{"formula": "interstitial oxygen near the interface between amorphous HfO2 and the underlying amorphous Al2O3", "case": "d = 0.1 Å from interface 2 (a-Al2O3 side), Al_1Hf_2O_1 neighbour shell at q = 0, Al_1Hf_2 at q = -2", "xc": "HISS", "remark": "one site in one model; not converged with the cell's size; the same calculation in HSE06 missed its lab check", "U_eff = E(q+1) + E(q−1) − 2E(q) at q = -1 [eV]": -0.76}
{"formula": "substitutional N at the C site near the interface between SiO2 and the polar faces of 4H-SiC", "case": "in 4H-SiC, 1.5 Å from Si-face SiO2/4H-SiC(0001) interface 1, site coordinated by 4 Si", "xc": "TASK", "remark": "one site in one model; the same calculation in HSE06 missed its lab check", "U_eff = E(q+1) + E(q−1) − 2E(q) at q = 0 [eV]": 0.53}
{"formula": "nitrogen vacancy near the interface of (1-100)-oriented GaN with Si3N4", "case": "distance to interface 2 = 1.3 Å, in a-Si3N4, Si coordination number 3", "xc": "HSE06", "remark": "one site in one model; not converged with the cell's size; this method missed its lab check", "U_eff = E(q+1) + E(q−1) − 2E(q) at q = 0 [eV]": -0.64}
{"formula": "oxygen monovacancy in the near-interface region of HfO2/SiO2 on (001) Si0.75Ge0.25 under Si-matched in-plane strain", "case": "2.5 Å deep in a-SiO2 from interface 1 (top (001) surface of Si0.75Ge0.25), 2-fold Si-coordinated site", "xc": "HISS", "remark": "one site in one model; the same calculation in HSE06 missed its lab check", "U_eff = E(q+1) + E(q−1) − 2E(q) at q = +1 [eV]": -2.04}
{"formula": "vacant Ga site near the interface of pseudomorphic Al0.5Ga0.5N on GaN(0001)", "case": "1.0 Å into Al0.5Ga0.5N from interface 2, N-face GaN (000-1) / Al0.5Ga0.5N, 4-fold N coordination", "xc": "HISS", "remark": "one site in one model; the defect moves or rebonds away from this site; a broken-symmetry spin state; the same calculation in HSE06 missed its lab check", "U_eff = E(q+1) + E(q−1) − 2E(q) at q = +2 [eV]": -1.23, "U_eff = E(q+1) + E(q−1) − 2E(q) at q = +1 [eV]": 1.30}